First-principles data

DFT-PBEsol run on Mo2S3Te in Ima2 (remark: doubtful: it includes the strain energy of another functional's geometry) finished: E_form = -0.57 eV atom⁻¹
DFT-PBEsol run on MgNb2 in P6_3/mmc, #194 finished: E_form = 0.37 eV atom⁻¹
DFT-PBEsol run on RuCuAl2 in P4/mmm, #123 finished: E_form = -0.51 eV atom⁻¹
rVV10 run on GeIn2Sb2Te7 in P3m1, #156 finished: E_form = -0.16 eV atom⁻¹
PET-MAD-S 1.6+D3(BJ) (machine-learned potential) run on wurtzite zinc selenide finished: E_form = -0.85 eV atom⁻¹; vs observed: ZnSe (F-43m): formation enthalpy -170.3 kJ/mol
DFT-PBE run on TmLa in P-6m2, #187 finished: E_form = 0.02 eV atom⁻¹
PBE+U run on LuV3O9 in P21/m finished: E_form = -2.64 eV atom⁻¹
SevenNet-0 (machine-learned potential) run on MgCu4Sn in F-43m finished: E_form = -0.11 eV atom⁻¹
revPBE run on Li2TaNbO6 in R3, #146 (remark: doubtful: it includes the strain energy of another functional's geometry) finished: E_form = -2.63 eV atom⁻¹
DFT-PBE run on IrPt7Ge2Si6 in Pm, #6 finished: E_form = -0.62 eV atom⁻¹
DFT-PBEsol run on Nb3MoO8 in C222, #21 finished: E_form = -2.49 eV atom⁻¹
DFT-PBEsol run on TiNbS4 in R-3m, #166 finished: E_form = -0.93 eV atom⁻¹
MACE-MPA-0 (machine-learned potential) run on PbAu2O4 in I4_1/a, #88 finished: E_form = -0.64 eV atom⁻¹
DFT-PBE run on ordered In0.8Ga0.2Bi in R3m, #160 finished: E_form = 0.02 eV atom⁻¹
rev-vdW-DF2 run on WTaSTe3 in P3m1, #156 finished: E_form = -0.32 eV atom⁻¹
DFT-PBE run on SrCdP in P-6m2 finished: E_form = -0.56 eV atom⁻¹
PET-OMat-S (machine-learned potential) run on Cs4PdNiSb4 in C2/m, #12 finished: E_form = -0.41 eV atom⁻¹
WC run on Fe2CoPd2 in I4mm, #107 (remark: doubtful: it includes the strain energy of another functional's geometry) finished: E_form = -0.02 eV atom⁻¹
DFT (LDA) run on LiNiF4 in Cmmm, #65 finished: E_form = -2.33 eV atom⁻¹
DFT-PBE run on WSe3 (tungsten triselenide) in Pbca, #61 finished: E_form = -0.13 eV atom⁻¹
revPBE run on NaAgCl2 in P4/mmm, #123 finished: E_form = -1.10 eV atom⁻¹
DFT-PBE run on BaPd2Bi2 in P4/mmm (remark: doubtful: it includes the strain energy of another functional's geometry) finished: E_form = -0.49 eV atom⁻¹
DFT-PBEsol run on MoCo2Ge in Fm-3m finished: E_form = 0.04 eV atom⁻¹
DFT-PBE run on Y2Sc3N5 in C2/m, #12 (remark: doubtful: it includes the strain energy of another functional's geometry) finished: E_form = -2.01 eV atom⁻¹
DFT-PBEsol run on YGa2N3 in Cmcm, #63 (remark: doubtful: it includes the strain energy of another functional's geometry) finished: E_form = -0.62 eV atom⁻¹
RPBE run on Ti2RuNiSi2 in P21/m (remark: doubtful: it includes the strain energy of another functional's geometry) finished: E_form = -0.80 eV atom⁻¹
PET-MAD-S 1.6 (machine-learned potential) run on Al2B4N5As in Cm, #8 (remark: doubtful: it includes the strain energy of another functional's geometry) finished: E_form = -0.67 eV atom⁻¹
PET-OMAD-S (machine-learned potential) run on ordered Ge0.0625Si0.9375 in Amm2, #38 finished: E_form = 0.00 eV atom⁻¹
DFT-PBE run on VPt2Si3 in Pmc2_1, #26 (remark: doubtful: it includes the strain energy of another functional's geometry) finished: E_form = -0.60 eV atom⁻¹
DFT-PBEsol run on SrPbBiTaO6 in Amm2, #38, Amm2 site ordering, fraction of unlike pairs = 0% finished: E_form = -2.10 eV atom⁻¹
PBE+U run on Ag2PtV3O8 in Cmc2_1, #36 finished: E_form = -1.59 eV atom⁻¹
rev-vdW-DF2 run on HfSiCSn in R3m, #160 finished: E_form = 0.27 eV atom⁻¹